1. Ge [Fd-3m], Ge-site Ni impurity at the 30-degree Shockley partial dislocation, Burgers vector 1/6⟨112⟩, line along ⟨110⟩, glide plane (111), core structure: glide set, with its core atoms paired along the line, one defect per 16.1 Å of line: DFT-r2SCAN nearest-neighbor distance of Ni at the dislocation core, charge state -2 2.28 angstrom, Löwdin Q(Ni), core site, charge state -2 0.54 e, lowest-energy site to core center distance (q = -2) 2.1 angstrom, percentage excess in Voronoi volume, in the pristine core, at its preferred site in charge state -2 8.5 %